Calculated properties

Q: What does HSE06 ΔSCF give for a Si atom (bonded to 1 N at 1.82 Å and 3 Si at 2.37 to 2.42 Å; bonded to the added N; 2.0 Å into the Si from the interface) at a Si dangling bond (backed by three Si, a centre of the Pb family) with N in place of the Si (charge 0; 1.1 Å into the Si from the interface) in a stack of SiO2 on Si(001) (model 3) (remark: atoms' shifts narrowly missed their lab check; one small model of the interface; the frozen core made Si's shifts 12% too large in test molecules)?
A: The core-level Si 2p binding-energy shift (relative to the same atom without the defect) is 0.98 eV.

Q: What does HSE06 ΔSCF on r²SCAN geometries give for a Ge–C defect pair (Ge<sub>Si</sub>–C<sub>i</sub>) in c-silicon (charge 0, atom: Si with 1 C at 1.80 Å, 2 Si at 2.32 Å and 1 Ge at 2.50 Å, 1.8 Å from the defect) (remark: such values missed their lab check; one k-point can split like atoms by about 0.3 eV; the frozen core may make Si's shifts 10 to 20% too large)?
A: The core-level Si 2p binding-energy shift (relative to the perfect crystal) is 0.21 eV.